1. SrIr2As2 (I4/mmm): r2SCAN volumetric mass density 10.23 g/cm³, atomization energy per atom 5.05 eV atom⁻¹, DOS at the Fermi level 0.413 per eV per atom
2. Zn3Sc2N4 (P63/mmc): r2SCAN volumetric mass density 5.56 g/cm³, energy relative to competing phases 1 meV/atom